Simulation summary

Cr4Al intermetallic, (110)-cut slab, film thickness ~9 Å, {310}-oriented with respect to the parent cubic axes by SOGGA → work function 3.87 eV
MgMn2Rh3 in P4/mmm, (101) surface, 11.4 Å film by GGA-PBEsol → work function 4.10 eV
PtNi2Cu3 intermetallic in No. 156, (11-20) face, film thickness 6.5 Å by HSE06 (remark: doubtful) → work function 4.49 eV
RuI3 in P-31m, sheet, 1 layer by MGGAC → work function 5.66 eV
MnFe2CoNi2 intermetallic in No. 123, (110) face, film thickness 6.9 Å by GGA-PBEsol → work function 4.63 eV
WCu4Al3 intermetallic in No. 123, (110) face, film thickness 5.8 Å by HSE06 → work function 4.46 eV
sodium calcium bismuth hydride (NaCa3Bi2H) in No. 71, (100) face, film thickness 11.5 Å by GGA-PBEsol → work function 3.36 eV
lanthanum oxide (LaO3) in No. 63, (100) face, film thickness 10.1 Å by r²SCAN → work function 3.56 eV
Pt2Sn3 intermetallic in No. 167, (10-11) face, film thickness 11.1 Å by GGA-PBEsol → work function 4.44 eV
lanthanum zinc aluminum silicide (La3ZnAl3Si2) in No. 189, (10-10) face, film thickness 12.5 Å by mBEEF → work function 2.52 eV
ScPd4Au3 intermetallic in No. 139, (100) face, film thickness 6.1 Å by GGA-PBEsol → work function 4.87 eV
aluminum silicide (Al12Si) in No. 204, (001) face, film thickness 11.4 Å by r²SCAN → work function 4.09 eV
calcium gallium nitride (Ca4Ga2N) in No. 141, (110) face, film thickness 8.4 Å by GGA-PBEsol → work function 2.66 eV
Ca3NiAl3Si2 in P-62m, (10-10) surface, 17.7 Å film by r²SCAN → work function 3.01 eV
V3WRu2 intermetallic in No. 65, (010) face, film thickness 19.1 Å by LDA → work function 4.98 eV
MgZn6Ga2 intermetallic in No. 71, (010) face, film thickness 3.7 Å by r²SCAN (remark: doubtful) → work function 4.02 eV